{"formula": "beta-trisilicon tetranitride", "case": "pair made of O at an interstitial site and O at an interstitial site, charge-state-specific ground-state geometry", "xc": "hybrid DFT (HSE06)", "remark": "the supercell may bias an open shell's anisotropy; not checked against measurements", "slope of defect formation energy vs. (001) biaxial tensile strain, charge state -1, Fermi level at VBM [meV/%]": -313, "minimum ∂E_form/∂ε over orientations, uniaxial tension along [100] with lateral relaxation, charge state -1, Fermi level at Ev [meV/%]": -150, "maximum strain derivative of the defect formation energy over orientations, uniaxial tension along [100], charge state -1, Fermi level at the VBM [meV/%]": -41}
{"formula": "β-gallium sesquioxide", "case": "Bi dopant on a Ga site, charge-state-specific ground-state geometry", "xc": "DFT (r2SCAN)", "remark": "the supercell may bias an open shell's anisotropy; not checked against measurements", "slope of defect formation energy vs. (001) biaxial tensile strain, charge state +1, Fermi level at VBM [meV/%]": -227, "linear coefficient of E_f(ε) for uniaxial stress in the [100] direction, ε > 0 in tension, charge state +1, εF at the VBM [meV/%]": -37}
{"formula": "hafnium(IV) oxide", "sg": "Pca2_1", "case": "pair made of a Mg dopant on a Hf site and an O vacancy, charge-state-specific ground-state geometry", "xc": "hybrid DFT (HSE06)", "remark": "the supercell may bias an open shell's anisotropy; not checked against measurements", "slope of defect formation energy vs. (001) biaxial tensile strain, charge state -1, Fermi level at VBM [meV/%]": 32, "linear coefficient of E_f(ε) for uniaxial stress in the [100] direction, ε > 0 in tension, charge state -1, εF at the VBM [meV/%]": 39}
{"formula": "monoclinic zirconium(IV) oxide", "case": "pair made of a Si dopant on a Zr site and a native O interstitial, charge-state-specific ground-state geometry", "xc": "hybrid DFT (HSE06)", "remark": "the supercell may bias an open shell's anisotropy; not checked against measurements", "slope of defect formation energy vs. (001) biaxial tensile strain, charge state +1, Fermi level at VBM [meV/%]": 144, "linear coefficient of E_f(ε) for uniaxial stress in the [100] direction, ε > 0 in tension, charge state +1, εF at the VBM [meV/%]": 74}
{"formula": "α-aluminum(III) oxide", "case": "Co dopant on an Al site, charge-state-specific ground-state geometry", "xc": "DD-r²SCAN", "remark": "the supercell may bias an open shell's anisotropy; not checked against measurements", "slope of defect formation energy vs. (001) biaxial tensile strain, charge state -1, Fermi level at VBM [meV/%]": -259, "linear coefficient of E_f(ε) for uniaxial stress in the [100] direction, ε > 0 in tension, charge state -1, εF at the VBM [meV/%]": -91}
{"formula": "indium gallium zinc oxide", "sg": "P2/m", "case": "zinc divacancy, chemically ordered cations, lowest-energy relaxed structure in each charge state", "xc": "DD-r²SCAN", "remark": "the supercell may bias an open shell's anisotropy; not checked against measurements", "slope of defect formation energy vs. (001) biaxial tensile strain, charge state -1, Fermi level at VBM [meV/%]": -198, "linear coefficient of E_f(ε) for uniaxial stress in the [100] direction, ε > 0 in tension, charge state -1, εF at the VBM [meV/%]": -57}
{"formula": "rutile germanium(IV) oxide", "sg": "P4_2/mnm", "case": "pair made of a Si dopant on a Ge site and a Ge vacancy, charge-state-specific ground-state geometry", "xc": "DFT (r2SCAN)", "remark": "the supercell may bias an open shell's anisotropy; not checked against measurements", "slope of defect formation energy vs. (001) biaxial tensile strain, charge state -3, Fermi level at VBM [meV/%]": -168, "minimum ∂E_form/∂ε over orientations, uniaxial tension along [100] with lateral relaxation, charge state -3, Fermi level at Ev [meV/%]": -54, "maximum strain derivative of the defect formation energy over orientations, uniaxial tension along [100], charge state -3, Fermi level at the VBM [meV/%]": -35}
{"formula": "Si2N2O", "sg": "Cmc21", "case": "Cr on Si's site, in its lowest form at each charge", "xc": "DD-r²SCAN", "remark": "the supercell may bias an open shell's anisotropy; not checked against measurements", "slope of defect formation energy vs. (001) biaxial tensile strain, charge state -1, Fermi level at VBM [meV/%]": -196, "linear coefficient of E_f(ε) for uniaxial stress in the [100] direction, ε > 0 in tension, charge state -1, εF at the VBM [meV/%]": -116}